First-principles data

Within r2SCAN, CuInGa4O8 (F-43m) is found to have an average DOS within approximately ±0.4 eV of the Fermi level of 0.474 states/eV per atom, a degree of spin polarisation around EF of -13.72 % and a maximum site-projected spin moment of 0.074 μ_B.

Within PBEsol, a substitutional Pt impurity at the Co site in orthorhombic Co2PuSi2 (Fmmm) (1 of 12 replaced) is found to have a substitution energy E_sub of -0.57 eV.

The (100) face of tetragonal Ni7HfAs2 (I4/mmm) (5.6 Å thin film) was studied in HSE06, where its calculated band-gap energy equals 0.00 eV.

Within r2SCAN, monoclinic AlBa2 (C2/m) is found to have a formation energy from the elements of -0.12 eV per atom.

The (010) face of orthorhombic Mo3WNb2 (Cmmm) (13.5 Å thin film) was studied in PBEsol, where its surface formation energy equals 3.06 J/m².

The (100) face of orthorhombic BiSr2RbO5 (Immm) (4.2 Å thin film) was studied in HSE06, where its calculated band-gap energy equals 3.02 eV.

orthorhombic PdMgF4 (Cmmm) was studied in PBEsol, where its atomic volume equals 12.4 A^3/atom.

A substitutional Sb impurity at the Bi site in a sheet of BiPd5Se2 (1 of 4 replaced) was studied in r²SCAN+SOC (remark: doubtful: it includes the strain energy of another functional's geometry), where its substitution energy E_sub equals -0.80 eV.

Within MS0, a substitutional Zn impurity at the Al site (site 4 of 4) in trigonal Al4Ga3InN8 (P3m1) (1 of 12 replaced) is found to have a calculated maximum gap around the Fermi energy of 1.573 eV and a calculated occupied-unoccupied gap of 0.000 eV.

The (110) face of cubic PdScMg2 (F-43m) (9.4 Å thin film) was studied in LDA, where its average DOS within approximately ±0.2 eV of the Fermi level equals 0.829 states/eV per atom.

The (100) face of tetragonal HfFeMnSi2 (I-4m2) (3.7 Å thin film) was studied in HSE06 (remark: doubtful: it includes the strain energy of another functional's geometry), where its surface formation energy equals 2.17 J/m².

Within r²SCAN+SOC, the (110) face of tetragonal Zr2ScMg (P4mm) (11.1 Å thin film) (remark: doubtful: it includes the strain energy of another functional's geometry) is found to have a surface formation energy of 1.40 J/m².